formula	space group	case	method	ionization energy [eV]
NaGaBr4 (sodium tetrabromogallate)	Pnma, orthorhombic	(011)-oriented surface, Br termination above Br and Br, from the bulk band edges	HSE06	7.81